First-principles data

When L10 NiPd is calculated with EAM (force field), the volume per atom is 13.1 A^3/atom.
We ran PET-MAD-S 1.6 (machine-learned potential) on Cd1 Pb2 S1 Se2 (Cmc2₁) and found that its volume per atom is 28.2 A^3/atom.